formula  symmetry  case  theory  remark  top zone-centre optical mode [cm⁻¹]
Ru$_{2}$PtAl$_{3}$  Cmmm, no. 65  at a pressure of 3 GPa  DFT (PBEsol)  without LO-TO splitting  360
KNa2BiBr6  R3  +1.6% biaxial strain in the (0001) plane  HISS  without LO-TO splitting  165
Cu$_{2}$ZnIn$_{2}$Se$_{4}$S  Cm, no. 8  -  DFT (PBEsol)  without LO-TO splitting  313
Ta$_{2}$VN$_{3}$  Amm2, no. 38  -  DFT (PBEsol)  without LO-TO splitting  636
MoCo$_{2}$Al$_{3}$  P4/mmm, no. 123  -  DFT (LDA)  without LO-TO splitting  410
Mg$_{2}$Zn$_{3}$S$_{4}$Se  Imm2, no. 44  -  DFT (r2SCAN)  without LO-TO splitting  411
W3Fe  Cmmm  -  SevenNet-l3i5 (machine-learned potential)  doubtful: it relaxed to a cell whose proportions differ from the given one's by over 8%; without LO-TO splitting  245
GaAlB$_{2}$P$_{4}$  Amm2, no. 38  in the unit cell of GaAlB$_{2}$As$_{4}$  hybrid DFT (HSE06)  without LO-TO splitting  617